Calculated properties

## zinc-blende gallium phosphide (F-43m)
r²SCAN results
calculated least direct gap: 2.31 eV
lab value: smallest direct gap = 2.78 eV (298 K, at zone centre)

## La8HoSc7O24 (P-1), no spin
HSE06 results
remark: 4f levels left out
calculated band gap: 5.89 eV

## WAlSi (P3212), (10-11) surface
r²SCAN results
surface energy: 2.29 J/m2

## fergusonite YNbO4 (C2/c)
DD-r2SCANH with spin-orbit coupling results
excess of the least direct gap over the band gap by DD-r2SCANH: 0.16 eV

## orthorhombic La2CoO4 (Cmce), (110) surface
r²SCAN results
surface energy: 1.01 J/m2

## HfSe2Br2(101) surface (C2/m)
r2SCAN+rVV10 results
surface energy: 0.25 J/m2

## ordered ZrW0.25Mo1.75O8 (P1)
r2SCANh results
formation energy: -2.53 eV/atom

## Sc6S5 (R-3m)
r²SCAN results
mean surface energy of the equilibrium shape: 1.00 J/m²
share of the equilibrium shape on its main form of face: 43 %
flatness of the equilibrium shape: 1
elongation of the equilibrium shape: 1.33
sphericity of the equilibrium shape: 0.93
formation energy of a 5 nm particle: -1.714 eV per atom

## NaCaAs (P4/nmm)
HSE06 results
calculated band gap: 1.71 eV

## ZnMnSnO4 (P4122)
r2SCAN+U results
volume: 12.0 Å³/atom

## BaRh2Si9 (C2/c)
G0W0 with spin-orbit coupling results
calculated band gap: 0.36 eV

## MnPtSb6 (C2/m)
r²SCAN results
bulk modulus: 51 GPa